YNp$_2$CN$_2$ (P4/nmm, No. 129) was studied in DFT (r2SCAN), where its V/N equals 15.3 Å³/atom.